First-principles data

## hafnon (hafnium(IV) silicate), complex of an Y dopant on a Hf site and a H interstitial defect, spin-1/2 center with charge +1 and roughly C1 symmetry
HSE06 results
total hydrogen spin population: 0.00 electrons
total hafnium spin population: -0.02 electrons
total oxygen spin population: 1.03 electrons
total silicon spin population: -0.01 electrons
total yttrium spin population: 0.00 electrons

## m-hafnium(IV) oxide, complex of a Ta dopant on a Hf site and a H interstitial defect, spin-1/2 center with charge -1 and roughly C1 symmetry
r2SCAN on HSE06 geometries results
total hydrogen spin population: 0.00 electrons
total hafnium spin population: 0.09 electrons
total oxygen spin population: 0.23 electrons
total tantalum spin population: 0.67 electrons